Simulation summary

According to r2SCAN meta-GGA, AgMgGe22O47 [No. 6] has a density of 6.05 g/cm³, an energy above competing phases of 54 meV/atom and a cohesive energy of 4.88 eV/atom.
At the r2SCAN meta-GGA level, Rh2FeIn [No. 225] (elements: metals) shows an energy of the cheapest swap of two unlike atoms of 0.20 eV.
According to r2SCAN meta-GGA, CoPd5 [Cmmm] has an elongation of the equilibrium shape of 1, a flatness of the equilibrium shape of 1.05, a mean surface energy of the equilibrium shape of 1.62 J/m², a formation energy of a 5 nm particle of 0.171 eV per atom and a sphericity of the equilibrium shape of 0.93.
According to r2SCAN meta-GGA, the (112) surface of Ca2SnS4 [Pnma] has a surface energy of 0.55 J/m².